Calculated properties

According to DFT (r2SCAN), ordered Al1.5Ga0.5S2Se (Cm) has a formation energy from the elements of -1.09 eV per atom.
At the DFT (r2SCAN) level, WTaCu2 (P-6m2) shows a formation energy from the elements of 0.39 eV per atom.
According to hybrid DFT (HSE06), LaRuCoAs2 (I-4m2) has a formation energy from the elements of -0.78 eV per atom.
According to DFT (LDA), BaAu2Ga2 (I4/mmm) has a formation energy from the elements of -0.62 eV per atom.
According to r2SCAN+SOC, LuScN2 (P3m1) has a formation energy from the elements of -2.12 eV per atom.
At the DFT-PBEsol level, ordered Mg0.6Cd0.4Se (I-4m2) shows a formation energy from the elements of -0.95 eV per atom.
According to DFT-PBEsol, InGaSb (P6_3/mmc) has a formation energy from the elements of 0.02 eV per atom.
At the DFT (r2SCAN) level, Ba2H3I (P-3m1) shows a formation energy from the elements of -1.10 eV per atom.
At the DFT (LDA) level, ordered Mg0.75Cd1.25C (P-43m) shows a formation energy from the elements of 0.74 eV per atom.
According to DFT (r2SCAN), ordered Ba0.5Ca0.5SbN (P-4m2) has a formation energy from the elements of -0.37 eV per atom.
At the DFT-PBEsol level, TiTa2Si6 (C222) shows a formation energy from the elements of -0.63 eV per atom.
At the DFT (LDA) level, In2Ga4P3Sb3 (P3m1) (remark: doubtful: it includes the strain energy of another functional's geometry) shows a formation energy from the elements of -0.17 eV per atom.